Calculated properties

Task: estimate the LAK result for TiV2Ir (P4_2/mmc, tetragonal).
Answer: average DOS within approximately ±0.2 eV of the Fermi level 0.792 states/eV per atom

Task: estimate the LDA result for Al2Ni3As (R-3m, rhombohedral) (with the lattice vectors of Mg2Ni3As) (remark: doubtful: the average over energy may be far from the value at the Fermi level itself, and can even change the other way).
Answer: average DOS within approximately ±0.2 eV of the Fermi level 0.526 states/eV per atom